{"compound": "Mg4CdZnO6", "space_group": "P-3m1, no. 164", "method": "r2SCAN meta-GGA", "volume per atom [Å³/atom]": 10.0}
{"compound": "CaLi4P2", "space_group": "R-3m, no. 166", "method": "MACE-MPA-0 (machine-learned potential)", "shear modulus (VRH average) [GPa]": 36.53, "VRH Young's modulus [GPa]": 86.97, "C11 [GPa]": 109.9, "C12 [GPa]": 27.39, "C13 [GPa]": 15.21, "C33 [GPa]": 89.98}
{"compound": "RbCs4F5", "space_group": "C2/m", "method": "r2SCAN meta-GGA", "mean high-frequency relative permittivity": 2.237, "directionally averaged long-wavelength refractive index": 1.496}
{"compound": "cobalt metaborate", "space_group": "C2/c, no. 15", "method": "PBEsol+U", "remark": "not the ground state", "total magnetic moment per atom [μB/atom]": 0.43}
{"compound": "Mg2SSe", "space_group": "P-4m2, no. 115", "system": "+2.4% strain along [001], no Poisson relaxation", "method": "HSE06 hybrid DFT", "computed minimum direct energy gap [eV]": 3.732}
{"compound": "Fe2CoNiPd4P4", "space_group": "I-42m, no. 121", "system": "applied [100]–[001] shear of +6.75%", "method": "LAK", "computed VBM–CBM gap [eV]": 0.00}
{"compound": "TaVCr4Ga2", "space_group": "I4/mmm, no. 139", "method": "r2SCAN meta-GGA", "remark": "doubtful", "volume per atom [Å³/atom]": 14.1}
{"compound": "calcium peroxide", "space_group": "Cmcm, no. 63", "system": "(001) plane strained biaxially by +1.5%", "method": "HSE06 hybrid DFT", "volume per atom [Å³/atom]": 14.6}
{"compound": "BaLaCd2Zn2", "space_group": "P-3m1, no. 164", "method": "r2SCAN meta-GGA", "volume per atom [Å³/atom]": 28.1}
{"compound": "lanthanum lutetium oxide", "space_group": "Pnma, no. 62", "system": "under uniaxial strain of -1% in the [100] direction", "expt.": "unstrained LaLuO3 (perovskite, Pnma): static permittivity = 22 (single crystal)", "method": "DFT (PBEsol)", "static relative permittivity": 35.4}
{"compound": "Sr2FeO2F2", "space_group": "I4/mmm, no. 139", "system": "under uniaxial strain of -2.4% in the [110] direction", "method": "DFT (PBEsol)", "min. optical phonon freq. at Γ (imag. as negative) [1/cm]": 120.2}
{"compound": "BaCaTe2", "space_group": "R3m, no. 160", "system": "fixed BaSrTe2 cell", "method": "PBEsol+D3(BJ)", "computed minimum direct energy gap [eV]": 2.042}
{"compound": "Tl2NbIO6", "space_group": "R3m, no. 160", "method": "r2SCAN meta-GGA", "remark": "doubtful: the cell and its end members may not have kept one structure", "mixing enthalpy with respect to R3m TlIO3 and R3m TlNbO3 [meV/atom]": 81.50}
{"compound": "CrBiO4", "space_group": "C2/c, no. 15", "method": "PET-OMat-S (machine-learned potential)", "min. optical phonon freq. at Γ (imag. as negative) [1/cm]": 46.22}
{"compound": "Ga2Sc3N5", "space_group": "C2/m, no. 12", "method": "mBEEF", "volume per atom [Å³/atom]": 10.7}
{"compound": "dimolybdenum nitride", "space_group": "R-3m, no. 166", "method": "PET-OMat-S (machine-learned potential)", "remark": "without LO-TO splitting", "maximum zone-center phonon frequency (no LO-TO splitting) [1/cm]": 541}
{"compound": "tungsten oxytetrachloride", "space_group": "I4, no. 79", "system": "(001) plane strained biaxially by -0.5%", "method": "rVV10", "remark": "without LO-TO splitting", "maximum zone-center phonon frequency (no LO-TO splitting) [1/cm]": 772}
{"compound": "TiIrNiGe", "space_group": "I-4m2, no. 119", "method": "DFT (PBEsol)", "min. optical phonon freq. at Γ (imag. as negative) [1/cm]": 121.5}
{"compound": "δ-Pd2Al3", "space_group": "P-3m1, no. 164", "system": "(11-20) plane strained biaxially by -1%", "method": "r2SCAN meta-GGA", "volume per atom [Å³/atom]": 15.7}
{"compound": "HfSiGe2O8", "space_group": "Cmm2, no. 35", "method": "DFT (PBEsol)", "speed of sound (shear waves, polycrystal) [km s⁻¹]": 4.387, "θ_D from elastic constants [K]": 679.1}
{"compound": "Mn2PdGe", "space_group": "P4/mmm, no. 123", "method": "HSE06 hybrid DFT", "total magnetic moment per atom [μB/atom]": 2.12}
{"compound": "AlPGeS", "space_group": "P3m1, no. 156", "method": "DFT-LDA", "volume per atom [Å³/atom]": 21.1}
{"compound": "As4O2S2TeSe", "space_group": "Cm, no. 8", "method": "DFT (PBEsol)", "harmonic mean of the directional hole effective masses [m₀]": 0.480}
{"compound": "ZrSi2CGe2", "space_group": "Imm2, no. 44", "system": "(100) plane strained biaxially by +1.5%", "method": "v2-sregTM", "average DOS within approximately ±0.2 eV of the Fermi level [states/eV per atom]": 0.317}
{"compound": "PdAlTe4", "space_group": "P-1, no. 2", "method": "DFT-LDA", "average DOS within approximately ±0.4 eV of the Fermi level [states/eV per atom]": 0.465}
{"compound": "Cs2PbCl2At2", "space_group": "I4/mmm, no. 139", "system": "at a pressure of 1.5 GPa", "method": "DFT (PBEsol)", "min. optical phonon freq. at Γ (imag. as negative) [1/cm]": 20.31, "mean high-frequency relative permittivity": 4.474, "directionally averaged long-wavelength refractive index": 2.115}
{"compound": "Sn3Si2Ge4C3", "space_group": "Cm, no. 8", "method": "HSE06 hybrid DFT", "computed VBM–CBM gap [eV]": 0.00}
{"compound": "NaIn2Cl3", "space_group": "Immm", "method": "r2SCAN meta-GGA", "harmonic mean of the directional hole effective masses [m₀]": 0.634}
{"compound": "PoSe2", "space_group": "C2/m, no. 12", "method": "rVV10", "remark": "doubtful: it relaxed to a cell whose proportions differ from the given one's by over 8%", "shear modulus (VRH average) [GPa]": 18.85, "VRH Young's modulus [GPa]": 47.92, "Hill-averaged Poisson ratio": 0.271}
{"compound": "MgPdZn", "space_group": "Amm2, no. 38", "method": "PET-MAD-S 1.6 (machine-learned potential)", "volume per atom [Å³/atom]": 15.3}
{"compound": "rubidium hafnium chloride", "space_group": "R-3, no. 148", "method": "DFT (PBEsol)", "heat of formation [eV atom⁻¹]": -2.05}
{"compound": "Mg2CdHgTe4", "space_group": "P3m1", "method": "SevenNet-0+D3(BJ) (machine-learned potential)", "volume per atom [Å³/atom]": 34.1}